Calculated properties

formula  symmetry  system  method  remark  surface energy [J/m2]  expt.
hcp Fe  P63/mmc  (10-11) surface  DFT (r2SCAN)  perhaps lowered by a distortion  1.56  Fe (Im-3m): mean surface energy 2.1 J/m² (generally measured just below the melting point)